Simulation summary

1. amorphous oxide of In and Ga in the atomic ratio 1:2, Ga atom (bonded to 5 O; 3.97 Å from the defect) at interstitial H (charge -1; as H on metal; nearest metals Ga at 1.6 Å, In at 1.9 Å, Ga at 2.9 Å, Ga at 3.3 Å and In at 3.6 Å): HSE06 on r2SCAN geometries (remark: such values missed their lab check; a learned potential made the glass; usually not the lowest form at this charge) quadrupole interaction constant C_Q of the ⁷¹Ga nucleus 13.2 MHz